Calculated properties

## AuAlSeS (No. 2)
r2SCAN+rVV10 results
remark: doubtful: it includes the strain energy of another functional's geometry
enthalpy of mixing ΔH_mix from the C2/c end members AuAlS2 and AuAlSe2: 16.45 meV atom⁻¹